Simulation summary

Within SevenNet-l3i5 (machine-learned potential), ordered MgZr0.5Ti0.5O3 in P4/mmm is found to have a second-order elastic constant C44 of 45.14 GPa.
Within SevenNet-0 (machine-learned potential), LuYO3 in P-3m1 is found to have a second-order elastic constant C44 of 75.17 GPa.